Calculated properties

Crystal, System, Method, Remark, Quadrupole coupling eQVzz/h of ⁷³Ge [MHz], Net spin on the atom (in its Voronoi cell) [electrons]
argutite (GeO2), "complex formed by a N substitutional on O and a vacancy on the O sublattice (N_O–V_O), charge 0, spin 1/2, about C2v symmetry, nucleus: Ge with 1 N at 1.80 Å and 4 O at 1.82 to 1.93 Å, 3.65 Å from the atom with the most spin, mean of 2 alike", PBEsol on HSE06 geometries, this charge is never the stable one, 59.1, 0.118